Simulation summary

clean Ru(0001), bis(ethylcyclopentadienyl)ruthenium adsorbed on a full inhibitor layer of (dimethylamino)trimethylsilane (bound by SiMe3(NMe2) → SiC5H14N* + ½ H2; 1.9 per nm²), in-plane cell area 1.57 nm², pressure of the gas 10 Pa
functional: transition-state theory on rev-vdW-DF2//r2SCAN+rVV10
remark: not checked against measurements; with estimated vibrations
log10 θeq of the intact molecule at 250 °C, neglecting reactions: -9.8

a-SiO2 with an OH site density of 4.1 sites/nm², tetrakis(dimethylamido)hafnium adsorbed on a full inhibitor layer of benzotriazole (bound by benzotriazole + OH* → C6H4N3* + H2O; 2.1 per nm²), less one molecule per cell,, in-plane cell area 1.45 nm², pressure of the gas 10 Pa
functional: transition-state theory on ωB97M-V//r2SCAN+rVV10
remark: not checked against measurements; one patch of a glass that a learned potential made; the reference layer relaxed to a lower form; the slab has a lower form; with estimated vibrations
log10 θeq of the intact molecule at 250 °C, neglecting reactions: -6.8

clean W(110), (cyclopentadienyl)tris(dimethylamido)hafnium adsorbed on a full inhibitor layer of 1,3-dimethylimidazol-2-ylidene (bound by IMe → C5H7N2* + ½ H2; 3.4 per nm²), in-plane cell area 1.48 nm², pressure of the gas 10 Pa
functional: transition-state theory on optB88-vdW//r2SCAN+rVV10
remark: not checked against measurements; with estimated vibrations
log10 θeq of the intact molecule at 250 °C, neglecting reactions: -6.4

clean (100)-oriented TiN surface, WCl5 adsorbed on a full inhibitor layer of acetylacetone (enol) (bound by Hacac → C5H7O2* + ½ H2; 3.4 per nm²), in-plane cell area 1.78 nm², pressure of the gas 10 Pa
functional: transition-state theory on optB88-vdW//r2SCAN+rVV10
remark: not checked against measurements; each molecule is taken to wait as the bound ion; the adsorbed precursor is ionized, so this holds only at about one per cell; with estimated vibrations
log10 θeq of the intact molecule at 400 °C, neglecting reactions: -1.7